We ran DFT (r2SCAN) on an O atom (bonded to 1 In, 1 Ga and 2 Zn; to 1 In, 1 Ga and 1 Zn without the defect; 3.18 Å from the defect) at an O vacancy (charge 0; the missing O was bonded to 2 Ga and 1 Zn; nearest metals Zn at 1.4 Å, Ga at 1.6 Å, Ga at 2.6 Å, Ga at 3.2 Å and Zn at 3.5 Å) in melt-quenched amorphous InGaZnO4 (quench rate 3 K/ps) (remark: such values missed their lab check; a learned potential made the glass; the sign means little, as η is near 1) and found that its NQCC C_Q for ¹⁷O is -2.70 MHz and its ηQ is 0.96. We ran DFT (r2SCAN) on an O atom (bonded to 2 In and 1 Ga at 1.84 to 2.14 Å) in amorphous indium gallium zinc oxide with an atomic ratio of In:Ga:Zn = 5:1:6 (quenched structure 4, no defects) (remark: such values missed their lab check; a learned potential made the glass) and found that its NQCC C_Q for ¹⁷O is 4.81 MHz and its ηQ is 0.69.